DFT results

Calculations on (C2H3N3)2(I2) (space group P-1) with r2SCAN+D4 yield an energy of formation of 0.03 eV/atom.
Calculations on HfRu3B (space group P4/mbm) with r²SCAN yield a volume of 13.3 Å³/atom.
With r²SCAN, we obtain for TcMgGe4 (space group I4/mcm, tetragonal) a density of 6.58 g/cm³, an energy above competing phases of 87 meV/atom, a cohesive energy of 4.02 eV/atom and a states at Fermi level of 0.38 per eV per atom.
Calculations on A15 Zr3Au (space group Pm-3n) with GGA-PBEsol yield a net moment of 0.00 μB/atom.
Calculations on NaAg2LuF8 (space group I422) with r²SCAN yield an energy of formation of -2.64 eV/atom.
With HSE, we obtain for Na2PdBr5 (space group P1) a computed band gap of 0.78 eV.
Calculations on Mn2NiN2 (space group I4/mmm, tetragonal) with r²SCAN yield a computed band gap of 0.00 eV.
Calculations on Mn3Cr2S8 (space group Imm2) with r²SCAN yield a net moment of 0.54 μB/atom.
With HSE, we obtain for CdSeO3 (space group Pnma) a computed least direct gap of 4.85 eV.
Calculations on elpasolite CeNaCs2Cl6 with r2SCAN+rVV10 (remark: the magnetic order is undecided) yield a largest atomic moment of 0.99 μB, a magnetisation of 0.04 T and a lead of parallel spins over the best other order of 0.0 meV per magnetic atom.
Calculations on Ti4Mn3LaO12 (space group Im-3, cubic) with r²SCAN yield an energy of formation of -2.99 eV/atom.
With r2SCAN+rVV10, we obtain for RhNaP (space group P4/nmm, tetragonal) a volume of 17.3 Å³/atom.
With a fit to the RPA's screening (on r2SCAN's bands), we obtain for CaNaBr3 (space group R-3, rhombohedral) an inverse range of the screening of 1.19 Å⁻¹.
With r²SCAN, we obtain for Ni3Mn (space group P63/mmc, hexagonal) a density of 8.51 g/cm³, an energy above competing phases of 32 meV/atom, a cohesive energy of 4.47 eV/atom and a states at Fermi level of 0.65 per eV per atom.
Calculations on Hg7Gd (space group Fm-3m, cubic) with r²SCAN yield a net moment of 1.08 μB/atom.
With r²SCAN, we obtain for Ba2AgTeO6 (space group I4/mmm) a volume of 14.7 Å³/atom.